HSE06@PBE gives cadmium zinc telluride (CdZn2Te3) [P63mc] a calculated E_g^dir of 1.731 eV.